First-principles data

compound & space group & method & atomic volume [Å³ per atom] \\
\hline
TiTaGaC & P-3m1 & HISS & 13.6 \\